Computed values

one Al atom on defect-free freestanding single-layer 1T-HfS<sub>2</sub> was studied in RPBE on r2SCAN+rVV10 geometries (remark: not checked against measurements; may not be converged), where its permeation barrier across the sheet, referenced to the landing site equals 3.45 eV. La in place of Hf at the 180° domain wall on (010) in polar orthorhombic (Pca21) HfO2 (with the tetragonal pattern kept and the polar layers in register, at -1% biaxial strain across the polar axis, charge -1, defect at (0, 0, 0) of the non-polar parent's cell, one defect per 53 Å² of wall) was studied in r2SCAN+rVV10 (remark: not checked against measurements; the wall slides freely from some places; uncorrected for its images' field, which can attract the wall), where its defect-to-DW binding energy (positive means attraction) equals 0.296 eV. The reaction Ru(tmm)(CO)3 → Ru(tmm)(CO)2* + CO (Ru(tmm)(CO)3 = tricarbonyl(trimethylenemethane)ruthenium) at a full inhibitor layer of trimethoxy(propyl)silane (bound by Si(nPr)(OMe)3 + H* → SiC5H13O2* + CH4O; 2.8 per nm²), less one molecule per cell, on amorphous SiO2 with 4.1 OH per nm² (1.45 nm² cell, gas at 10 Pa) was studied in transition-state theory on rev-vdW-DF2//r2SCAN+rVV10 (remark: not checked against measurements; an unconfirmed saddle; one patch of a glass that a learned potential made; the separated products may be too high; the slab has a lower form; with estimated vibrations), where its log10 of the net rate per site in s⁻¹ at 150 °C, ignoring competing reactions equals -16.5, its log10 of the net rate per site in s⁻¹ at 250 °C, ignoring competing reactions equals -13.7 and its log10 of the net rate per site in s⁻¹ at 350 °C, ignoring competing reactions equals -11.8. an O vacancy near the interface of amorphous Al2O3 on β-Ga2O3(-201) (1.0 Å into the amorphous Al2O3 from interface 2, at a site bonded to 3 Al) was studied in DFT-HSE06 (remark: one site in one model; one charge is only metastable; a lower structure may be missing; this method missed its lab check), where its Fermi level above the amorphous Al<sub>2</sub>O<sub>3</sub> VBM at which charge states +2 and 0 have equal formation energy equals 3.83 eV and its (+2/0) charge transition level below the CBM of amorphous Al<sub>2</sub>O<sub>3</sub> equals 1.61 eV. a neutral Mn atom interacting with a neutral Zn atom in vacuum (lowest-lying state found, central collision (b = 0), energy in the centre-of-mass frame) was studied in scalar-relativistic r2SCAN (remark: not checked against measurements), where its distance of closest approach at 1000 eV equals 0.527 Å and its distance of closest approach at 3000 eV equals 0.374 Å. A Zn atom (neighbours O at 1.94, 1.97, 1.97 and 2.03 Å; nearest metal Zn at 2.74 Å; 4.12 Å from the defect) at an O vacancy (charge +1; the missing O was bonded to 1 In and 2 Ga; nearest metals Ga at 1.8 Å, In at 2.3 Å, Ga at 2.6 Å, Ga at 3.4 Å and Ga at 3.8 Å) in amorphous In-Ga-Zn oxide (In:Ga:Zn = 2:3:1) was studied in HSE06 on r2SCAN geometries (remark: a learned potential made the glass; this form is never the stable one in HSE06), where its N<sub>s</sub>↑ − N<sub>s</sub>↓ in the atom's PAW sphere equals 0.006 electrons, its p contribution to the atom's net spin in its projector augmented-wave (PAW) sphere equals 0.004 electrons and its atomic d spin population ρ<sub>d</sub> within the PAW radius equals 0.000 electrons. Within r2SCAN+rVV10, a 5-layer stack of WS2 in AbA CaC AbA CaC AcA stacking (stacking listed bottom to top, anions in uppercase) (remark: not checked against measurements) is found to have a computed band gap of 1.25 eV. Within r2SCAN+rVV10, Sc/Ta co-substituted rutile TiO<sub>2</sub> (4 Sc and 4 Ta per 8 f.u., each replacing one Ti) (stress-free P-421m cell, most stable ordering found, in the frame of the ideal rutile cell with a ≤ b) (remark: not checked against measurements) is found to have a unit-cell edge length a of 4.739 Å, a cell length b of 4.739 Å, a lattice constant c of 3.143 Å and a cell volume divided by the number of formula units of 35.30 Å3. a neutral He atom interacting with a neutral Ne atom in vacuum (lowest-energy state found, with respect to the isolated atoms) was studied in scalar-relativistic CCSD(T) (remark: the same calculation in r2SCAN missed its lab check on noble gases' repulsion below 80 eV), where its interatomic potential energy U(r) at r = 1.2 Å equals 4.497 eV, its interatomic potential energy U(r) at r = 1.3 Å equals 2.927 eV, its interatomic potential energy U(r) at r = 1.4 Å equals 1.896 eV, its interatomic potential energy U(r) at r = 1.5 Å equals 1.222 eV, its interatomic potential energy U(r) at r = 1.6 Å equals 0.784 eV and its interatomic potential energy U(r) at r = 1.8 Å equals 0.317 eV. Within RPBE//rev-vdW-DF2, the reaction Rh(C2H4)(acac)* → Rh(acac)* + C2H4* on Rh(211) (acac: acetylacetonate) is found to have an activation energy (E<sub>a</sub>) relative to the adsorbed reactant state of 0.57 eV. Within harmonic transition-state theory on rev-vdW-DF2, the reaction Al(CH3CH(CH2)CH3)* + H* → Al* + CH3CH(CH3)CH3* on Al-terminated θ-CuAl2(001) (remark: this method missed its lab check on barriers) is found to have a 300 °C reverse rate constant per site at unit coverages, log10(k/s⁻¹) of -3.0. The reaction Ga* + SiCl4(g) → [1 Si in Ga's place, with 1 Cl adsorbed]* + GaCl3(g) at a top Ga atom (originally bonded to 3 O) on clean (010) facet of β-Ga<sub>2</sub>O<sub>3</sub> (1.37 nm^2 surface supercell) was studied in rev-vdW-DF2//r2SCAN+rVV10 (remark: not checked against measurements; the surface is metastable, as it has a lower form), where its energy change of the conversion reaction equals -2.87 eV. interstitial H in amorphous InGaZnO4 (cooled at 270 K/ps) (Fermi level at the conduction band minimum, against ½H2) was studied in DD-PBE0 (remark: a learned potential made the glass; not checked against measurements; some of its traps are shallow in r2SCAN, and may ionise in a larger cell), where its σ(E<sub>f</sub>) over sites, q = -1 equals 0.46 eV. the electron-induced loss of a singly charged iodine cation from gas-phase NiI<sub>2</sub> leaving neutral NiI and 2 free electrons was studied in B2GP-PLYP-D3(BJ)//ωB97X-D3(BJ) (remark: not checked against measurements; includes a large, rough spin-orbit shift), where its thermochemical onset at 0 K equals 12.13 eV. A Zr atom (in Cl2H2NZr; bonded to N and 2 Cl, and to 4 N of the surface) of the adsorbed product of the step N-ZrCl3* + NH3 → N-ZrCl2(NH2)* + HCl (earlier: ZrCl4 binds at N-H and loses Cl as HCl) on β-Si<sub>3</sub>N<sub>4</sub> (0001) facet functionalized with NH<sub>2</sub> at 6.0/nm² and NH at 6.0/nm² (surface coverage 0.67 nm⁻²) was studied in PBEsol ΔSCF on r2SCAN+rVV10 geometries (remark: its lab check passed, but had no case like this; its calibration, in a metal, may not carry over; the product may have lower forms; less sure for a transition metal in a compound), where its BE(Zr 3d5/2) relative to E<sub>vac</sub> of the surface prior to adsorption (single-line experimental calibration) equals 184.57 eV. Within DFT-r2SCAN, an O atom (bonded to 1 In and 2 Ga; 2.35 Å from the defect) at interstitial H (charge +1; as a hydroxyl; nearest metals Zn at 2.4 Å, In at 2.4 Å, Zn at 2.5 Å, Zn at 2.7 Å and Zn at 2.7 Å) in amorphous oxide with a metal composition of In:Ga:Zn = 1:3:2 (remark: such values missed their lab check; a learned potential made the glass) is found to have an oxygen-17 quadrupolar coupling C_Q of 5.33 MHz and an asymmetry η<sub>Q</sub> of the quadrupole coupling tensor of 0.29. Within rev-vdW-DF2//r2SCAN+rVV10, the etch reaction AlF3(s) + 3 H(Me2amd)(g) → Al(Me2amd)3(g) + 3 HF(g) (Me2amd = N,N'-dimethylacetamidinate) of AlF<sub>3</sub> in its bulk form [R-3c] (remark: only r2SCAN+rVV10 has a lab check's verdict) is found to have an overall reaction energy per removed atom of 3.76 eV. Within HISS, near-interface O vacancy in Al<sub>2</sub>O<sub>3</sub>/Si(001) (3.8 Å into the amorphous Al2O3 from interface 2, the lower (001) face of Si against Al2O3, at a site bonded to 3 Al, Fermi level at the VBM of Si, against O2 molecules) (remark: one site in one model; includes a wider rearrangement of the stack; not converged with the cell's size; not checked against measurements) is found to have an E^f (q = +1) of 6.15 eV. An N atom (bonded to H and 2 Si, and to Zr of the surface; donating an H bond to O) of intact adsorbed SiMe3(NHSiMe3) on OH-terminated m-ZrO<sub>2</sub>(-111) (4.5 bridging OH nm⁻²) (surface coverage 0.75 nm⁻²) was studied in r2SCAN on r2SCAN+rVV10 geometries (remark: a bond of the surface opens), where its Bader charge on N in the ground state equals -1.99 e, its atoms-in-molecules (AIM) charge on N with the core vacancy present and its charge counted equals -1.60 e and its Bader electrons gained by the adsorbate upon core-hole creation (overestimates the charge transfer) equals 0.17. A Zn atom (bonded to 4 O; 3.27 Å from the defect) at interstitial H (charge +1; as a hydroxyl; nearest metals Zn at 2.5 Å, Zn at 2.7 Å, Zn at 2.8 Å, Ga at 2.8 Å and Ga at 3.1 Å) in amorphous Ga-Zn oxide (Ga:Zn = 1:2) was studied in LAK on r2SCAN geometries (remark: such values missed their lab check; a learned potential made the glass; includes a lasting rearrangement of the glass), where its QCC C_Q for Zn-67 equals 23.7 MHz. Within HSE06 ΔSCF on r2SCAN+rVV10 geometries, an N atom (bonded to 2 C and Hf; one of 2 alike) of intact adsorbed Hf(NEtMe)4 on clean (-111) face of HfO<sub>2</sub> in the monoclinic phase (surface coverage 0.76 nm⁻²) (remark: its lab check passed, but had no case like this) is found to have a BE(N 1s) relative to E<sub>vac</sub> of the surface prior to adsorption (single-line experimental calibration) of 402.26 eV. The reaction Ge2H6 → GeH2(GeH3)* + H* on Si<sub>0.5</sub>Ge<sub>0.5</sub>(100)-2×1 surface with one chlorine atom bonded to each end of every dimer (simulation cell cross-section 1.22 nm²) was studied in ωB97M-V//r2SCAN+rVV10 (remark: r2SCAN+rVV10 missed its lab check on barriers; a lower, reacted state exists; one random arrangement of the alloy), where its energy barrier with respect to the adsorbed state equals 1.89 eV. Within rev-vdW-DF2, adsorbed NF<sub>3</sub> on clean Pnma NiSi(010), with b the shortest cell edge (coverage 0.89 × 10¹⁴ cm⁻², molecular state) (remark: may include a relaxation of the slab itself; the thin slab distorts; the surface is metastable, as it has a lower form; at best metastable, as a reacted form is lower in r2SCAN+rVV10) is found to have a shortest N-Ni bond length between adsorbate and surface of 1.99 Å. An O atom (bonded to 4 In; 3.82 Å from the defect) at an O vacancy holding two H (charge +2; as one H on metal and a hydroxyl; the missing O was bonded to 1 In and 2 Ga; nearest metals Ga at 1.7 Å, Ga at 2.2 Å, In at 2.4 Å, In at 3.2 Å and Ga at 3.4 Å) in non-crystalline In-Ga oxide of metal composition In:Ga = 3:1 was studied in DFT-r2SCAN (remark: not checked against measurements; a learned potential made the glass; includes a lasting rearrangement of the glass; without the cell's charged background, about 0.2 eV higher per unit of positive charge; with the core hole its sign may differ), where its initial-state chemical shift of the O 1s binding energy from its mean in the defect-free film equals -0.22 eV and its ΔE<sub>B</sub>(O 1s, initial state) with respect to the same site in the defect-free cell equals 0.01 eV.